First-principles data

[vdW-DF-C09] w-aluminium nitride: calculated minimum vertical band gap = 4.152 eV; vs expt.: band gap = 6.2 eV (wurtzite, 300 K, direct)
[HSE06] Al1 B5 P6 (Amm2), at a pressure of 6 GPa: calculated electronic band gap = 0.0 eV
[PBEsol] Br1 Sb1 Se2 Sr1, atomically thin sheet: average nearest-neighbor distance ⟨d_NN⟩ = 2.860 Å, geometric thickness (center to center of the outermost atoms) = 11.15 Å, a = 4.332 Å, average of the 4 shortest interatomic distances from the Br site = 3.064 Å
[PET-MAD-S 1.6 (machine-learned potential)] As2 P1 Pd4 Sb1 Sr2 (P4mm), (100) biaxial strain, ε_∥ = +2.4%, ε_⊥ = 0: E_strained − E_unstrained = 13.71 meV/atom, mean biaxial stress (tension positive) = 4.236 GPa